Calculated properties

Formula & Symmetry & Case & Method & Remark & Result \\
\hline
MgYPd5P2 & P4/mmm, no. 123 & - & LAK & - & energy of formation -0.80 eV per atom \\
fluorite-type PtSn2 & Fm-3m & Zn substituting for Pt, 1 in 8 & DFT-PBEsol & doubtful & density of states within about 0.4 eV of the Fermi level 0.406 states/eV per atom \\
Ba2Ag4Bi3Sb & P-4m2, no. 115 & - & DFT-HSE06 & - & density of states within about 0.4 eV of the Fermi level 0.323 states/eV per atom \\
Cd8STe7 & Amm2 & neutral Te vacancy (site 1 of 4), 32-atom cell & DFT-r2SCAN & - & mean outward shift of the defect site's first shell of neighbours -0.118 Å; largest shift of a host atom 0.926 Å \\
MgRhSi2 & Cmcm, no. 63 & N_i^0, calculated in a cell of 32 atoms & TM & - & density of states within about 0.4 eV of the Fermi level 0.264 states/eV per atom \\
CaMgLa4Se5S & Pm & - & PET-OMat-S (machine-learned potential) & - & transverse speed of sound in a polycrystal 2.322 km/s; elastic Debye temperature 258.7 K \\
Mg2HgZnTe4 & Pm & - & DFT-HSE06 & - & calculated widest gap near the Fermi level 1.474 eV; calculated gap between filled and empty levels 1.474 eV \\
CsAgBr2 & P4/nmm & (100) surface, 10.4 Å film & DFT-PBEsol & - & surface energy 0.16 J/m² \\
CdHg3ZnTe5(11-20) surface & R3m, no. 160 & slab thickness = 4.5 Å & BEEF-vdW & - & ionization potential 5.37 eV \\
NbMoAlC & P6_3mc, no. 186 & Al_Nb^0, calculated in a cell of 32 atoms & r2SCAN+SOC & - & density of states within about 0.4 eV of the Fermi level 0.410 states/eV per atom \\
K2FeGeTe4 & I-42m, no. 121 & Cu_Fe, site fraction 1/4 & r2SCAN+rVV10 & - & net spin moment of the cell 13 μB; largest spin moment on one atom 3.573 μB \\
FePSe & P2_1/c, no. 14 & V_P^0, relative to the pure elements, supercell of 48 atoms & SevenNet-l3i5 (machine-learned potential) & - & defect formation energy 0.68 eV \\
LaOs4As12 & Im-3 & neutral As vacancy, 34-atom cell, from the pure elements & DFT-PBEsol & - & defect formation energy 3.27 eV \\
Hf3Ta2NbC6 & P-1 & neutral C interstitial, 24-atom cell, from the pure elements & DFT-HSE06 & doubtful: it includes the strain energy of another functional's geometry & defect formation energy 4.79 eV \\
VNICl3 & - & S_Cl (site 3 of 3) in a sheet, 16.7% S doping & DFT-r2SCAN & - & lattice constant a 5.981 Å; lattice constant b 7.871 Å; height between the outermost atoms 5.856 Å; mean distance from the doped site to its nearest neighbour 2.277 Å; change in area per atom 3.791 % \\
Ga3BNAs3(010) surface & Cm, no. 8 & slab thickness = 5.5 Å & r2SCAN+rVV10 & - & electron affinity 4.80 eV \\
Y6CoBiSb & P-6, no. 174 & - & PET-OMat-S (machine-learned potential) & - & transverse speed of sound in a polycrystal 2.135 km/s; elastic Debye temperature 235.3 K \\
Hf6Ga2N & P4/mmm, no. 123 & - & DFT-PBEsol & - & density of states within about 0.4 eV of the Fermi level 0.789 states/eV per atom \\
Pb2SeTe & C2/m, no. 12 & Al_Pb (site 2 of 2), site fraction 1/18 & DFT-r2SCAN & doubtful: the cells may differ in a second way, such as a distortion that only some of them made, so their differences needn't come from the stated change & lattice constant a 7.691 Å; lattice constant b 13.66 Å; lattice constant c 7.873 Å; mean distance from the doped site to its 6 nearest neighbours 2.944 Å; change in volume per atom 0.326 % \\
Ca2CrTaO6 & C2/m, no. 12 & V_Ca^0, calculated in a cell of 40 atoms & r2SCAN+rVV10 & not the ground state & net spin moment of the cell 10 μB; largest spin moment on one atom 2.221 μB \\
MgZn2F6 & P-31m, no. 162 & - & vdW-DF3-opt2 & - & mean electron mass 0.48 electron masses \\
BaAuAgGe2(100) surface & I-4m2, no. 119 & slab thickness = 6.9 Å & r2SCAN+SOC & - & density of states within about 0.2 eV of the Fermi level 0.531 states/eV per atom \\
TiMoReS6 & - & Mo_S^0 (next to 2 Mo and 1 Ti) in a sheet, calculated in a cell of 27 atoms & optB88-vdW & - & density of states within about 0.4 eV of the Fermi level 0.226 states/eV per atom \\
NbIr4Al5 & P4/mmm, no. 123 & Cd_Al (site 3 of 3), site fraction 1/20 & DFT-r2SCAN & - & lattice constant a 2.974 Å; lattice constant c 16.08 Å; mean distance from the doped site to its 8 nearest neighbours 2.686 Å; change in volume per atom 1.205 % \\